Calculated properties

When a surface Si atom (bonded to 3 Si, and to O of the adsorbate; 0.4 Å below the adsorbate-free surface's top heavy atom) beside intact adsorbed HCHO on p(2×2) asymmetric-dimer reconstruction of clean Si(100) (adsorbed at an areal density of 0.85/nm²) is calculated with r2SCAN on r2SCAN+rVV10 geometries, the ground-state Bader charge of Si is 0.87 e and the q_Bader(Si) with the core hole (hole charge included) is -0.25 e.
We ran r2SCAN on the Hf–P complex (Hf_Si–P_Si) in alpha-quartz silica [P3_221, No. 154] (charge state +1) and found that its QTAIM charge of a single Si atom 4.3 Å away from the defect centre is 3.23 e, its QTAIM charge of a single Si atom 4.5 Å away from the defect centre is 3.24 e and its QTAIM charge of a single O atom 4.7 Å away from the defect centre is -1.61 e.
When a C interstitial in 4H-silicon carbide [P6_3mc, No. 186] (4H polytype, charge -2, on the C site with 4 Si at 1.89 Å, atom: Si with 5 C at 1.84 to 1.97 Å, 2.0 Å from the defect) is calculated with r2SCAN, the ground-state Bader charge of Si is 2.79 e and the change in Si Bader charge relative to the perfect crystal is 0.06 e.
We ran r2SCAN on r2SCAN+rVV10 geometries on a surface Si atom (bonded to 3 N, and to O of the adsorbate; 1.8 Å below the adsorbate-free surface's top heavy atom) beside reacted atomic O (turned into H2NO (with NH2 from the slab, on Si)) on β-Si3N4(10-10) with 4.5 NH2 and 4.5 NH per nm² (coverage 0.76 per nm²) (remark: other products may be lower) and found that its ground-state Bader charge of Si is 3.11 e and its q_Bader(Si) with the core hole (hole charge included) is 3.14 e.
When a surface Si atom (bonded to 3 Co and 2 Si, and to In of the adsorbate; level with the adsorbate-free surface's top heavy atom; one of 2 alike) beside reacted InCl3 (split into Cl2In (on Co and Si) and Cl (on Co and Si)) on adsorbate-free CoSi2(111) cut to expose an intact Si-Co-Si sandwich layer (adsorbed at an areal density of 0.91/nm²) is calculated with r2SCAN on r2SCAN+rVV10 geometries (remark: other products may be lower), the ground-state Bader charge of Si is 0.37 e and the q_Bader(Si) with the core hole (hole charge included) is -0.49 e.
When a surface Si atom (bonded to 4 Ni and Si, and to Cl of the adsorbate; 0.1 Å above the adsorbate-free surface's top heavy atom) beside reacted MoOCl4 (split into Cl3MoO (on Ni and Si) and Cl (on Si)) on NiSi(010) (clean surface, Pnma indexing, b = shortest axis) (adsorbed at an areal density of 0.89/nm²) is calculated with r2SCAN on r2SCAN+rVV10 geometries (remark: the thin slab distorts; the surface is metastable, as it has a lower form; other products may be lower), the ground-state Bader charge of Si is 0.93 e and the q_Bader(Si) with the core hole (hole charge included) is 0.17 e.